* Ti<sub>20</sub>Ga<sub>9</sub>Sn<sub>6</sub> in P6<sub>3</sub>/mcm: r²SCAN theoretical E<sub>g</sub> 0.00 eV
* KZr<sub>3</sub>O<sub>2</sub>N<sub>2</sub> in P6<sub>3</sub>/mmc: r²SCAN mass density 5.90 g/cm^3, ΔE vs. competing phases 68 meV per atom, atomization energy per atom 6.46 eV/atom, DOS at the Fermi level 0.38 per eV per atom
* Sc<sub>3</sub>WRu<sub>4</sub>(110) in Im-3m: r²SCAN surface energy per unit area 2.38 J m⁻²
* Cs<sub>2</sub>NdYTe<sub>4</sub> in P2/m: the study of doping limits (r2SCAN, against HSE06's band edges) p-type doping limit relative to the valence band maximum -0.46 eV, upper limit of the Fermi level under n-type doping, measured down from the CBM -0.96 eV
* K6PdAs2 in R-3m: HSE06 theoretical minimum direct band gap 0.51 eV, theoretical fundamental gap including spin–orbit effects 0.43 eV
* TlHfO(AsO<sub>4</sub>) in Pna2<sub>1</sub>: r²SCAN bulk modulus B 70 GPa
* Be<sub>2</sub>Sn<sub>3</sub>Se<sub>3</sub>S<sub>3</sub>Cl<sub>4</sub> in P-1: HSE06 theoretical E<sub>g</sub> 1.63 eV
* BaNi<sub>8</sub>Al<sub>10</sub> in P4/mmm, interstitial He (He<sub>i</sub>): r²SCAN (remark: in a cell of 38 atoms) binding energy for single-He insertion -0.41 eV, lattice volume expansion due to a single helium interstitial 1.7 Å3
* Ge2Se3 in R-3m: r2SCAN+rVV10 volume per atom 22.1 A^3/atom
* Sr<sub>4</sub>Ag<sub>7</sub>S<sub>8</sub> in P3m1: r²SCAN mass density 5.14 g/cm^3, ΔE vs. competing phases 43 meV per atom, atomization energy per atom 3.74 eV/atom, DOS at the Fermi level 0.39 per eV per atom
* CoAl<sub>2</sub>O<sub>4</sub> (cobalt aluminum oxide) in Fd-3m: r2SCANh ΔE<sub>f</sub> -2.84 eV/atom [measured: formation enthalpy -1948.9 kJ/mol (298 K)]
* Co<sub>3</sub>Ni(0001) in P6<sub>3</sub>/mmc: r²SCAN surface energy per unit area 2.35 J m⁻²
* ZrTaO<sub>3</sub>F<sub>3</sub> in Pnma: r2SCAN+rVV10 total magnetic moment per atom 0.00 μB per atom
* Zr<sub>4</sub>Ge<sub>5</sub>As in Cmcm: r²SCAN ΔE<sub>f</sub> -0.77 eV/atom
* Ag<sub>2</sub>In<sub>2</sub>Te<sub>3</sub>S in C2: r2SCAN+rVV10 ionisation energy of a hydrogen-like donor 7.8 meV, donor Bohr radius 77.1 Å, static dielectric constant for point-charge screening 11.9
* CaY<sub>2</sub>Rh<sub>2</sub>GeSi<sub>2</sub>(001) in Cmcm: r²SCAN surface energy per unit area 1.10 J m⁻²